First-principles data

r²SCAN+rVV10 predicts that rhombohedral NiCa$_2$Si (space group R3m) has a reflectivity (450 nm) of 51 %, a reflectivity (550 nm) of 49 %, a reflectivity (633 nm) of 54 % and a reflectivity (650 nm) of 54 %. r2SCAN meta-GGA gives monoclinic Pt$_2$Pd$_8$Ge (space group C2/m) a reflectivity (450 nm) of 64 %, a reflectivity (550 nm) of 68 %, a reflectivity (633 nm) of 71 % and a reflectivity (650 nm) of 72 %. r2SCAN meta-GGA gives cubic CuCa$_3$Ba (space group Pm$\bar{3}$m) a reflectivity (450 nm) of 59 %, a reflectivity (550 nm) of 50 %, a reflectivity (633 nm) of 59 % and a reflectivity (650 nm) of 61 %. r2SCAN meta-GGA gives HfPt2Cu (space group P4/mmm) a reflectivity (450 nm) of 49 %, a reflectivity (550 nm) of 53 %, a reflectivity (633 nm) of 50 % and a reflectivity (650 nm) of 50 %. r2SCAN meta-GGA predicts that cubic InNi$_4$Sr (space group F$\bar{4}$3m) has a reflectivity (450 nm) of 40 %, a reflectivity (550 nm) of 59 %, a reflectivity (633 nm) of 68 % and a reflectivity (650 nm) of 69 %. r2SCAN meta-GGA predicts that tetragonal GaMg (space group I4$_1$/a) has a reflectivity (450 nm) of 76 %, a reflectivity (550 nm) of 75 %, a reflectivity (633 nm) of 72 % and a reflectivity (650 nm) of 72 %. r2SCAN meta-GGA gives Sr7Sn3N2 (space group Cmmm) a reflectivity (450 nm) of 38 %, a reflectivity (550 nm) of 39 %, a reflectivity (633 nm) of 37 % and a reflectivity (650 nm) of 37 %. r2SCAN meta-GGA gives trigonal SnPdBiO$_6$ (space group P$\bar{3}$1c) a reflectivity (450 nm) of 21 %, a reflectivity (550 nm) of 28 %, a reflectivity (633 nm) of 25 % and a reflectivity (650 nm) of 26 %. r2SCAN meta-GGA gives tetragonal Sn$_3$AuRh$_4$La$_2$ (space group P$\bar{4}$m2) a reflectivity (450 nm) of 52 %, a reflectivity (550 nm) of 51 %, a reflectivity (633 nm) of 54 % and a reflectivity (650 nm) of 54 %. r2SCAN meta-GGA gives monoclinic Pd$_{11}$SrSi (space group C2/m) a reflectivity (450 nm) of 55 %, a reflectivity (550 nm) of 58 %, a reflectivity (633 nm) of 59 % and a reflectivity (650 nm) of 60 %. r2SCAN meta-GGA predicts that orthorhombic SnMn$_2$Ti$_2$ (space group Cmmm) has a reflectivity (450 nm) of 50 %, a reflectivity (550 nm) of 50 %, a reflectivity (633 nm) of 49 % and a reflectivity (650 nm) of 50 %. r2SCAN meta-GGA gives Ca2IrSi3 (space group Fmmm) a reflectivity (450 nm) of 37 %, a reflectivity (550 nm) of 45 %, a reflectivity (633 nm) of 47 % and a reflectivity (650 nm) of 48 %. r2SCAN meta-GGA predicts that orthorhombic AlRhSc (space group Pnma) has a reflectivity (450 nm) of 52 %, a reflectivity (550 nm) of 54 %, a reflectivity (633 nm) of 53 % and a reflectivity (650 nm) of 54 %. r2SCAN meta-GGA gives tetragonal Sn$_4$AuPt$_3$Y$_2$ (space group P$\bar{4}$m2) a reflectivity (450 nm) of 45 %, a reflectivity (550 nm) of 48 %, a reflectivity (633 nm) of 50 % and a reflectivity (650 nm) of 49 %. r2SCAN meta-GGA gives tetragonal Pt$_3$PdBa$_2$As$_4$ (space group P$\bar{4}$m2) a reflectivity (450 nm) of 31 %, a reflectivity (550 nm) of 42 %, a reflectivity (633 nm) of 53 % and a reflectivity (650 nm) of 55 %. r²SCAN+rVV10 gives BiIn4SnS8 (space group R3m) a reflectivity (450 nm) of 30 %, a reflectivity (550 nm) of 25 %, a reflectivity (633 nm) of 29 % and a reflectivity (650 nm) of 28 %. r²SCAN+rVV10 predicts that rhombohedral Bi$_2$ScCa (space group R$\bar{3}$m) has a reflectivity (450 nm) of 30 %, a reflectivity (550 nm) of 35 %, a reflectivity (633 nm) of 40 % and a reflectivity (650 nm) of 40 %. r2SCAN meta-GGA gives orthorhombic Ga$_2$PtMgBa (space group Imm2) a reflectivity (450 nm) of 49 %, a reflectivity (550 nm) of 63 %, a reflectivity (633 nm) of 65 % and a reflectivity (650 nm) of 65 %. r2SCAN meta-GGA predicts that orthorhombic AlZnMg$_{14}$O$_{16}$ (space group Pmmm) has a reflectivity (450 nm) of 4 %, a reflectivity (550 nm) of 3 %, a reflectivity (633 nm) of 19 % and a reflectivity (650 nm) of 20 %. r2SCAN meta-GGA predicts that hexagonal IrCoTa (space group P6$_3$/mmc) has a reflectivity (450 nm) of 53 %, a reflectivity (550 nm) of 52 %, a reflectivity (633 nm) of 57 % and a reflectivity (650 nm) of 57 %. r2SCAN meta-GGA gives trigonal Zn$_2$Au$_2$Ca$_3$As$_4$ (space group P$\bar{3}$m1) a reflectivity (450 nm) of 44 %, a reflectivity (550 nm) of 45 %, a reflectivity (633 nm) of 39 % and a reflectivity (650 nm) of 37 %. r2SCAN meta-GGA gives monoclinic PdNbTi$_3$ (space group C2/m) a reflectivity (450 nm) of 51 %, a reflectivity (550 nm) of 54 %, a reflectivity (633 nm) of 59 % and a reflectivity (650 nm) of 59 %. r2SCAN meta-GGA predicts that rhombohedral Zn$_3$RhMg$_2$ (space group R$\bar{3}$m) has a reflectivity (450 nm) of 51 %, a reflectivity (550 nm) of 52 %, a reflectivity (633 nm) of 57 % and a reflectivity (650 nm) of 57 %. r2SCAN meta-GGA gives cubic CrN (space group F$\bar{4}$3m) a reflectivity (450 nm) of 59 %, a reflectivity (550 nm) of 52 %, a reflectivity (633 nm) of 56 % and a reflectivity (650 nm) of 59 %. r2SCAN meta-GGA gives orthorhombic MoTaHf (space group Amm2) a reflectivity (450 nm) of 59 %, a reflectivity (550 nm) of 61 %, a reflectivity (633 nm) of 60 % and a reflectivity (650 nm) of 60 %. r2SCAN meta-GGA gives tetragonal CuRuSr$_2$N (space group P4/mmm) a reflectivity (450 nm) of 53 %, a reflectivity (550 nm) of 50 %, a reflectivity (633 nm) of 50 % and a reflectivity (650 nm) of 51 %. r2SCAN meta-GGA predicts that triclinic In$_6$Mg$_5$ (space group P$\bar{1}$) has a reflectivity (450 nm) of 79 %, a reflectivity (550 nm) of 74 %, a reflectivity (633 nm) of 71 % and a reflectivity (650 nm) of 71 %. r2SCAN meta-GGA gives Y3Pd2Zn (space group P4/mmm) a reflectivity (450 nm) of 32 %, a reflectivity (550 nm) of 51 %, a reflectivity (633 nm) of 58 % and a reflectivity (650 nm) of 58 %. r2SCAN meta-GGA gives tetragonal CuPt$_5$Pd$_2$ (space group I4/mmm) a reflectivity (450 nm) of 69 %, a reflectivity (550 nm) of 74 %, a reflectivity (633 nm) of 76 % and a reflectivity (650 nm) of 76 %. r2SCAN meta-GGA gives monoclinic Zn$_3$Pd$_2$Y$_2$ (space group C2/m) a reflectivity (450 nm) of 51 %, a reflectivity (550 nm) of 60 %, a reflectivity (633 nm) of 63 % and a reflectivity (650 nm) of 63 %. r2SCAN meta-GGA predicts that orthorhombic Sn$_3$InY$_4$ (space group Pmm2) has a reflectivity (450 nm) of 45 %, a reflectivity (550 nm) of 42 %, a reflectivity (633 nm) of 42 % and a reflectivity (650 nm) of 41 %. r2SCAN meta-GGA gives Sr2CaGa2 (space group R-3m) a reflectivity (450 nm) of 47 %, a reflectivity (550 nm) of 50 %, a reflectivity (633 nm) of 53 % and a reflectivity (650 nm) of 54 %.